Computed values

a Ga vacancy near the interface of pseudomorphic Al0.25Ga0.75N on GaN(0001), 3.5 Å into the Al0.25Ga0.75N from interface 2, the N face, (000-1), of GaN against Al0.25Ga0.75N, at a site bonded to 4 N / HSE06 (remark: one site in one model; this method missed its lab check) / a_iso (14N, atom with the most spin, q = -1): 17.4 MHz
O-deficient site (V_O) with added N close to the a-HfO2/a-Al2O3 interface, 0.1 Å into the amorphous Al2O3 from interface 1 / HSE06 (remark: one site in one model; this method missed its lab check) / a_iso (14N, atom with the most spin, q = +2): 26.4 MHz
V_Ga near the Al2SiO5/GaN(0001) interface, 1.5 Å into the GaN from interface 2, the N face, (000-1), of GaN against Al2SiO5, at a site bonded to 4 N / HSE06 (remark: one site in one model; the defect moves or rebonds away from this site; this method missed its lab check) / a_iso (14N, atom with the most spin, q = +2): 50.5 MHz
O vacancy with 2 N in place of 2 O beside it near the interface of amorphous Al2O3 on ZnO(11-20), 0.5 Å into the amorphous Al2O3 from interface 1 / HSE06 (remark: one site in one model; this method missed its lab check) / a_iso (14N, atom with the most spin, q = +1): 27.0 MHz